Simulation summary

SrCa$_{2}$SSe$_{2}$ (Immm), -3.6% biaxial strain in (001), no Poisson relaxation
functional: DFT (r2SCAN)
ε(0): 10.1

SrMg$_{3}$S$_{4}$ (P4/mmm)
functional: DFT (PBEsol)
ε(0): 38.1